## TiIr, (010) film, about 8 Å thick ({110} on the underlying tetragonal axes)
HSE06 results
calculated Eg: 0.00 eV

## alpha-Gd2S3, Se substituting for S (Se(S)) (site 3 of 3), 1 out of 24
r²SCAN results
total magnetization of the cell: 112 Bohr magnetons
largest single-site spin moment (m_max): 6.767 Bohr magnetons

## orthorhombic TiSc2O5 [Cmcm]
r²SCAN results
unit-cell parameter a: 3.885 Å
unit cell dimension b: 10.28 Å
c-axis lattice parameter: 10.08 Å
mass density: 3.592 g/cc
mean nearest-neighbour distance: 1.974 Å
mean nearest-neighbour (NN) distance of titanium for a coordination number of 6: 1.993 Å

## monoclinic AlGaPSb [Cm], (010) facet, 8.2-Å-thick slab
HSE06 results
calculated Eg: 1.65 eV